Calculated properties

With vdW-DF, we obtain for Ba2PbZrO6 (space group P4/mmm) (remark: doubtful) a directionally averaged hole effective mass (harmonic mean) of 1.226 m0.